When Bi replacing Se (site 2 of 3) in NbWSSe3 (space group #156) (16.7% Bi doping) is calculated with PBE+D3(BJ) (remark: doubtful), the average DOS within approximately ±0.4 eV of the Fermi level is 0.509 states/eV per atom.
We ran DFT-r2SCAN on a neutral Cu vacancy in Ni-Cu-Zn compound NiCu2Zn (space group #123) (32-site supercell) and found that its average DOS within approximately ±0.4 eV of the Fermi level is 0.300 states/eV per atom.
When a neutral Hf vacancy in C14 HfAl2 (space group P63/mmc) (36-atom cell) is calculated with DFT-PBE (remark: doubtful: the average over energy may be far from the value at the Fermi level itself, and can even change the other way), the average DOS within approximately ±0.4 eV of the Fermi level is 0.363 states/eV per atom.
We ran DFT-r2SCAN on ordered In0.5Ga0.5P0.5Sb0.5 (space group #160) and found that its average DOS within approximately ±0.4 eV of the Fermi level is 0.122 states/eV per atom.
When a 2D sheet of zirconium tin telluride (ZrSnTe4) is calculated with DFT-PBE, the average DOS within approximately ±0.4 eV of the Fermi level is 0.447 states/eV per atom.
We ran RPBE on Nb4C3N2 (space group #12) and found that its average DOS within approximately ±0.4 eV of the Fermi level is 0.296 states/eV per atom.
When Sn replacing Bi in bismuth ruthenium oxide (BiRuO3) (space group #161) (substitution level 1/6) is calculated with DFT-r2SCAN (remark: doubtful), the average DOS within approximately ±0.4 eV of the Fermi level is 0.522 states/eV per atom.
When vanadium replacing Ta in a sheet of tantalum selenide (TaSe2) (substitution level 1/12) is calculated with DFT-r2SCAN, the average DOS within approximately ±0.4 eV of the Fermi level is 0.436 states/eV per atom, the spin polarization ratio near the Fermi energy is -1.51 %, the total magnetic moment per cell is 2.879 Bohr magnetons and the largest local magnetic moment (spin contribution) is 2.047 Bohr magnetons.
When a neutral Al-on-Ti antisite in TiV3Al2C2 (space group P3m1) (32-atom cell) is calculated with DFT-PBEsol, the average DOS within approximately ±0.4 eV of the Fermi level is 0.489 states/eV per atom.
We ran WC on a sheet of Nb2STe3 and found that its average DOS within approximately ±0.4 eV of the Fermi level is 0.692 states/eV per atom.
We ran DFT-PBEsol on D024 HfPd3 (space group P63/mmc) and found that its average DOS within approximately ±0.4 eV of the Fermi level is 0.150 states/eV per atom.
We ran optB88-vdW on a neutral Sn vacancy (site 2 of 2) in tantalum tin sulfide (TaSn4S10) (space group #164) (45-site supercell) and found that its average DOS within approximately ±0.4 eV of the Fermi level is 0.423 states/eV per atom.
When the Ru-Cu-Al compound RuCuAl4 (space group #166) is calculated with DFT-PBEsol, the average DOS within approximately ±0.4 eV of the Fermi level is 0.391 states/eV per atom.
When N substituting for O (next to 2 Ru) in Sr2TiRuO6 (space group P4/mmm) (16.7% N) is calculated with AM05, the average DOS within approximately ±0.4 eV of the Fermi level is 0.282 states/eV per atom.
We ran DFT-PBE on TiMoN2 (space group P-3m1) and found that its average DOS within approximately ±0.4 eV of the Fermi level is 0.342 states/eV per atom.
We ran DFT (LDA) on Pt replacing Ru in Ta-Ru-Al compound TaRu2Al (space group #123) (substitution level 1/16) and found that its average DOS within approximately ±0.4 eV of the Fermi level is 0.377 states/eV per atom.
When Cd replacing Al in Al-Cu compound AlCu (space group #166) (substitution level 1/16) is calculated with DFT-r2SCAN, the average DOS within approximately ±0.4 eV of the Fermi level is 0.288 states/eV per atom.
We ran PBEsol+SOC on ThSc3As4 (space group Pm-3m) and found that its average DOS within approximately ±0.4 eV of the Fermi level is 0.292 states/eV per atom.
When Sn replacing Ti (site 1 of 2) in Ti2HfCN2 (space group #44) (substitution level 1/10) is calculated with DFT-r2SCAN, the average DOS within approximately ±0.4 eV of the Fermi level is 0.325 states/eV per atom.
When fcc Y (space group Fm-3m) is calculated with DFT-PBEsol, the average DOS within approximately ±0.4 eV of the Fermi level is 1.550 states/eV per atom, the aggregate Young's modulus Y (VRH) is 61.92 GPa, the C11 is 61.57 GPa, the C12 is 31.60 GPa and the C44 is 34.60 GPa. Measurements on Y (P63/mmc) find a Young's modulus of 64.1 GPa (275 K).
We ran DFT-PBE on Si replacing As (site 1 of 2) in titanium arsenide (TiAs) (space group #194) (substitution level 1/16) and found that its average DOS within approximately ±0.4 eV of the Fermi level is 0.537 states/eV per atom.
We ran DFT-PBEsol on Au substituting for Rh in RuRhAl2 (space group P4/mmm) (12.5% Au) and found that its average DOS within approximately ±0.4 eV of the Fermi level is 0.327 states/eV per atom.
We ran LAK on yttrium ruthenium boride (YRu3B2) (space group #191) and found that its average DOS within approximately ±0.4 eV of the Fermi level is 0.647 states/eV per atom.
We ran DFT-PBE on a neutral O vacancy (site 1 of 2) in ordered Sr0.5Ca0.5AlO3 (space group #123) (30-site supercell) (remark: doubtful) and found that its average DOS within approximately ±0.4 eV of the Fermi level is 0.481 states/eV per atom.
We ran DFT (LDA) on Hf replacing Zr (site 2 of 2) in ordered Zr0.5Ti0.5N (space group #12) (16.7% Hf doping) and found that its average DOS within approximately ±0.4 eV of the Fermi level is 0.394 states/eV per atom.
We ran DFT-PBE on P replacing S in shandite Ni3Sn2S2 (12.5% P doping) (remark: doubtful) and found that its average DOS within approximately ±0.4 eV of the Fermi level is 0.532 states/eV per atom.
We ran revTPSS on Ni4As3Bi (space group #25) and found that its average DOS within approximately ±0.4 eV of the Fermi level is 0.631 states/eV per atom.
We ran DFT-PBEsol on Zn replacing Si (14-fold site) in titanium niobium silicide (TiNbSi4) (space group #22) (6.25% Zn doping) and found that its average DOS within approximately ±0.4 eV of the Fermi level is 0.285 states/eV per atom.
When a neutral O interstitial in RhIrO4 (space group Cmmm) (24-atom cell) is calculated with DFT-PBE, the average DOS within approximately ±0.4 eV of the Fermi level is 0.463 states/eV per atom.
We ran PW91 on Ge2SiC (space group #156) and found that its average DOS within approximately ±0.4 eV of the Fermi level is 0.167 states/eV per atom.
When a neutral Ti vacancy in CaTiB4C4 (space group #83) (40-site supercell) is calculated with DFT-PBE, the average DOS within approximately ±0.4 eV of the Fermi level is 0.163 states/eV per atom.
When Hf substituting for Zr in ZrN (space group Immm) (under +3% of biaxial strain in the (110) plane, 25% Hf) is calculated with DFT-PBEsol, the average DOS within approximately ±0.4 eV of the Fermi level is 0.321 states/eV per atom.